Simulation summary

formula & symmetry & theory & remark & energy of mixing ΔE$_{mix}$ (reference states: Au$_8$CuSn$_2$ and Ag$_8$CuSn$_2$, both in space group C2/m) [meV/atom] \\
\hline
AgAu$_7$CuSn$_2$ & Cm, #8 & WC & doubtful: it includes the strain energy of another functional's geometry & -8.029 \\